Computed values

Task: estimate the r2SCAN+rVV10//rev-vdW-DF2 result for the H abstraction step Ir(N,N′-dimethylacetamidinate)(CO)2* → Ir(CH3NC(CH3)NCH2)(CO)2* + H* on iridium(111) at an Si precoverage of 7.4 nm⁻² (1.61 nm² cell, Me-amd: N,N'-dimethylacetamidinate) (remark: the same calculation in rev-vdW-DF2 missed its lab check on clean surfaces' barriers; the surface itself rearranges; it binds differently on the clean surface).
Answer: transition-state destabilization relative to the clean surface, both energies referenced to the gas (positive = less stable) 1.05 eV

Task: estimate the LAK on r2SCAN+rVV10 geometries result for Cl-substituted 2H-WSe2 (P63/mmc, 1.56% of Se replaced, N_Cl = 5.0×10²⁰ cm⁻³) (bulk layered crystal, periodic array of neutral dopants, at the undoped r2SCAN+rVV10 lattice, no spin-orbit coupling) (remark: the same calculation in HSE06 missed its lab check).
Answer: computed ΔE_g on doping (host-like band edges) -0.034 eV